Simulation summary

intermetallic CsSnBi in P3m1, trigonal was studied in HSE06 with spin-orbit coupling, where its excess of the least direct gap over the band gap with spin-orbit coupling in HSE06 equals 0.16 eV, its valley splitting of the valence edge in HSE06 equals 0.000 meV and its share of Rashba's pattern in the conduction edge's spins in HSE06 equals 100 %.
Within HSE06 with spin-orbit coupling, Ge$_4$TeSe$_3$ in R3m, rhombohedral is found to have an excess of the least direct gap over the band gap with spin-orbit coupling in HSE06 of 0.06 eV, an overall share of the valence edge's spins on one axis in HSE06 of 50 %, a valley splitting of the valence edge in HSE06 of 0.000 meV, a share of Rashba's pattern in the conduction edge's spins in HSE06 of 0.00 % and a share of Rashba's pattern in the valence edge's spins in HSE06 of 100 %.
Within HSE06 with spin-orbit coupling, the copper mercury gallium telluride CuHgGaTe$_3$ in Cm, monoclinic is found to have an excess of the least direct gap over the band gap with spin-orbit coupling in HSE06 of 0.00 eV.
Within HSE06 with spin-orbit coupling, LiTiPtGa in F-43m is found to have an excess of the least direct gap over the band gap with spin-orbit coupling in HSE06 of 0.39 eV.